formula  symmetry  system  method  formation enthalpy [eV]
Hf3AlN  Cmcm  neutral N-site vacancy (V_N), N-rich  r²SCAN  4.65